Ga<sub>2</sub>O<sub>3</sub> with an amorphous structure, Ga atom (with a share of the trapped electrons; neighbours O at 1.88, 1.90 and 1.94 Å; nearest metal Ga at 2.37 Å; 1.02 Å from the defect) at an O vacancy with one H 3.0 Å away (charge -1; as H on metal; the missing O was bonded to 3 Ga; the metals nearest to the vacant site are Ga at 1.0 Å, Ga at 1.8 Å, Ga at 2.5 Å, Ga at 3.0 Å and Ga at 3.2 Å); HSE06 ΔSCF on r2SCAN geometries (remark: not checked against measurements; a learned potential made the glass; metals trap two of the electrons; includes a lasting rearrangement of the glass; without the cell's charged background, about 0.2 eV higher per unit of positive charge); Ga 2p core-level shift (CLS) from the mean Ga binding energy in the pristine film: -0.53 eV
low-cristobalite SiO<sub>2</sub> (101) facet terminated by single silanols at 4.9/nm², C atom (in C7H9Mn; bonded to 3 H and C) of the adsorbed product of the step O-H* + Mn(EtCp)2 → O-Mn(EtCp)* + EtCpH, coverage 0.61 per nm²; PBEsol ΔSCF on r2SCAN+rVV10 geometries (remark: not checked against measurements; the free molecule's spin state is unsure; the product may have lower forms); C 1s binding energy shift relative to C bonded to 4 H in gas-phase CH<sub>4</sub>: -1.03 eV
the reaction Ru(CH2CHCHCH2)(PhEt)* → Ru(PhEt)* + CH2CHCHCH2* on Ru(10-15) precovered with 11.8 H per nm², 1.69 nm² cell, PhEt: ethylbenzene; rev-vdW-DF2 (remark: this method missed its lab check on clean surfaces' barriers; an adsorbate's ring lies on the surface, and has nearly left its metal); energy barrier for the surface reaction from the adsorbed initial state: 0.47 eV
F-terminated amorphous Al<sub>2</sub>O<sub>3</sub> (7.2 F nm⁻²), surface Al atom (bonded to F and 3 O; 1.5 Å below the adsorbate-free surface's top heavy atom) beside reacted SiHCl3 (split into Cl2HSi (on O) and Cl (on Al)), coverage 0.90 per nm²; r2SCAN ΔSCF on r2SCAN+rVV10 geometries (remark: its lab check passed, but had no case like this; one small patch, and a learned potential made the glass; the surface is metastable, as it has a lower form; its calibration, in a metal, may not carry over; other products may be lower); E<sub>B</sub>(Al 2p3/2) (adsorbate-free surface E<sub>vac</sub> = 0, calibrated to one experimental line): 81.01 eV
hafnia (HfO<sub>2</sub>) (#29), manganese at an interstitial site (Mn<sub>i</sub>); DD-RSH-CAM (remark: a lower state may be missing; less sure for a partly filled d or f shell; this method missed its lab check); transition level (4+/3+) above E<sub>v</sub>: 1.79 eV; transition level (4+/3+) below E<sub>c</sub>: 5.34 eV; triple donor level (3+/2+) above E<sub>v</sub>: 2.74 eV; triple donor level (3+/2+) below E<sub>c</sub>: 4.38 eV; double donor level (2+/1+) above E<sub>v</sub>: 5.23 eV; double donor level (2+/1+) below E<sub>c</sub>: 1.89 eV
ZrO<sub>2</sub>(-111) (monoclinic, clean surface), N atom (in C4H12HfN2; bonded to 2 C and Hf, and to Zr of the surface; one of 2 alike) of the adsorbed product of the step Hf(NMe2)3* → Hf(NMe2)2* + NMe2* (earlier: Hf(NMe2)4 dissociates at its bond to NMe2), coverage 0.75 per nm²; r2SCAN+rVV10 (remark: the product may have lower forms); min. N-C bond distance: 1.45 angstrom; longest N–C bond length: 1.47 angstrom; d_N-Hf: 2.11 angstrom; N(adsorbate)-Zr(surface) bond distance: 2.73 angstrom; vertical distance above the highest heavy atom of the adsorbate-free surface: 1.5 angstrom
non-crystalline In-Zn oxide of metal composition In:Zn = 1:2, 11 O atoms (those within 4 Å of the defect) at interstitial H (charge -1; as H on metal; nearest metals Zn at 1.9 Å, In at 1.9 Å, Zn at 1.9 Å, Zn at 3.2 Å and Zn at 3.2 Å); r2SCAN meta-GGA (remark: not checked against measurements; a learned potential made the glass; usually not the lowest form at this charge; includes a lasting rearrangement of the glass; without the cell's charged background, about 0.2 eV higher per unit of positive charge); average initial-state O 1s BE shift vs. the same atoms in the defect-free cell: -0.10 eV
a single Si adatom on Mo(211); DFT (PBEsol) (remark: the same calculation in r2SCAN+rVV10 missed its lab check on barriers); E<sub>d</sub> (hopping, easiest direction): 0.574 eV; adatom migration barrier for hopping in the second most favorable direction: 1.982 eV; adatom–surface atom exchange barrier, E<sub>ex</sub>: 1.680 eV
monolayer of AlGaTe<sub>3</sub> adopting the α-In<sub>2</sub>Se<sub>3</sub> structure, layer sequence Te–Ga–Te–Al–Te from top to bottom, relaxed from a polar start, fourfold metal below and sixfold above; r2SCAN+rVV10 (remark: not checked against measurements; the polar form is unstable; another form is lower than the polar one); VBM with respect to the top-side vacuum level (at 0.30 of the way from Γ to M): -5.414 eV; conduction band minimum at M relative to the top vacuum level: -5.029 eV